Calculated properties

## tetragonal Rh4Ni5 intermetallic (I4/mmm)
PBEsol results
density of states within about 0.2 eV of the Fermi energy: 1.642 states/eV per atom
spin polarization around the Fermi energy: -11.19 %
maximum spin magnetic moment on a single atom: 0.597 μ_B

## monoclinic sodium lead iron nitride NaPb2Fe2N3 (C2/c)
r2SCAN results
remark: doubtful
formation enthalpy: 0.26 eV/atom

## BI3 (P63/m), at 8 GPa
r2SCAN+D3(BJ) results
G_Hill: 24.56 GPa
polycrystalline Young's modulus (Hill): 62.82 GPa
C11: 95.57 GPa
C12: 28.89 GPa
C13: 26.67 GPa

## trigonal CoNi2In3 intermetallic (P-3m1)
rVV10 results
formation enthalpy: 0.04 eV/atom

## tetragonal barium iridium mercury nitride Ba2IrHgN (P4/mmm)
HSE06 results
atomic volume: 26.0 Å3/atom

## orthorhombic manganese gallium bismuth oxide MnGa2BiO8 (Cmmm)
r2SCAN results
net magnetization: 0.17 Bohr magnetons per atom

## spinel Co3Se4 (Fd-3m)
PBEsol results
remark: without LO-TO splitting
maximum zone-center phonon frequency (no LO-TO splitting): 296 cm-1

## hexagonal zirconium cobalt germanide ZrCoGe (P6_3/mmc)
LDA results
density of states within about 0.2 eV of the Fermi energy: 0.866 states/eV per atom

## tetragonal CuCdGe2As4 (I-4), ε_biax = -2.4% in the (001) plane
PBEsol results
strain energy: 6.195 meV atom⁻¹
avg. in-plane stress (+ = tension): -1.881 GPa

## orthorhombic WSnO4, +1.2% shear, axes [010] and [001]
MS1 results
remark: doubtful: the differences between the cells may be largely numerical noise or rounding
calculated lowest direct band-gap energy E_dir: 1.554 eV
experiment: unstrained WSnO4 (β, P213): optical gap = 2.91 eV (powder, microcubes)

## tetragonal sodium copper vanadium telluride NaCu2VTe4 (P-42m)
HSE06 results
atomic volume: 33.7 Å3/atom

## rhombohedral platinum nickel germanide PtNi2Ge4 (R-3m)
PBEsol results
atomic volume: 15.1 Å3/atom

## orthorhombic iron aluminum germanide Fe2AlGe (Fmm2), (010)-layered antiferromagnetic order
BEEF-vdW results
calculated bandgap energy: 0.00 eV

## rhombohedral Ga4Al3NP6 (R3m)
HSE06 results
calculated bandgap energy: 1.22 eV

## ZnAlInS2Te2 (C2)
WC results
atomic volume: 26.7 Å3/atom

## orthorhombic Ru2PtPdNi4 intermetallic (Pmm2)
PBEsol results
density of states within about 0.2 eV of the Fermi energy: 1.695 states/eV per atom